{"compound": "Co_3 cluster on β-Si3N4(10-10) with 4.5 NH2 and 4.5 NH groups per nm²", "system": "unreacted adsorbed state", "method": "PBEsol", "remark": "the same calculation in r2SCAN+rVV10 missed its lab check; may include a change of the surface itself; an atom lies within the surface; the flat form isn't level", "heaped or upright minus flat-lying energy difference [eV]": 0.19}
{"compound": "6-atom Mn cluster on the hydroxylated m-HfO2 (-111) surface, with terminal and bridging OH coverages of 2.3 and 2.3 nm⁻²", "system": "unreacted adsorbed state", "method": "PBEsol", "remark": "the same calculation in r2SCAN+rVV10 missed its lab check; rests on an intact structure that is metastable against reacting with the surface; the flat form isn't level", "heaped or upright minus flat-lying energy difference [eV]": -0.36}
{"compound": "a 4-atom Re cluster on bare rutile TiO2(110)", "system": "unreacted with the surface", "method": "rev-vdW-DF2", "remark": "the same calculation in r2SCAN+rVV10 missed its lab check; rests on an intact structure that is metastable against reacting with the surface; depends on the slab's thickness", "heaped or upright minus flat-lying energy difference [eV]": -0.02}
{"compound": "manganese cluster of 3 atoms on Ru(0001) precovered with a complete H layer in fcc threefold hollows", "system": "unreacted adsorbed state", "method": "r²SCAN+rVV10", "remark": "this method missed its lab check; rests on an intact structure that is metastable against reacting with the surface", "heaped or upright minus flat-lying energy difference [eV]": 1.49}
{"compound": "Al_5/1T-HfS2 (monolayer)", "system": "unreacted adsorbed state", "method": "rev-vdW-DF2", "remark": "the same calculation in r2SCAN+rVV10 missed its lab check", "heaped or upright minus flat-lying energy difference [eV]": 0.13}
{"compound": "Fe_3/1T-PtSe2 (monolayer)", "system": "unreacted adsorbed state", "method": "PBEsol", "remark": "the same calculation in r2SCAN+rVV10 missed its lab check; rests on an intact structure that is metastable against reacting with the surface", "heaped or upright minus flat-lying energy difference [eV]": 0.49}
{"compound": "2-atom Fe cluster on the bare GaAs(110) surface", "system": "unreacted adsorbed state", "method": "rev-vdW-DF2", "remark": "the same calculation in r2SCAN+rVV10 missed its lab check; an atom lies within the surface; rests on an intact structure that is metastable against reacting with the surface; the flat form isn't level", "heaped or upright minus flat-lying energy difference [eV]": 0.14}
{"compound": "3-atom Ni cluster on TiN(111) terminated by a complete F layer at the positions of the next N layer", "system": "unreacted adsorbed state", "method": "RPBE", "remark": "the same calculation in r2SCAN+rVV10 missed its lab check; rests on an intact structure that is metastable against reacting with the surface; an idealized termination", "heaped or upright minus flat-lying energy difference [eV]": -0.28}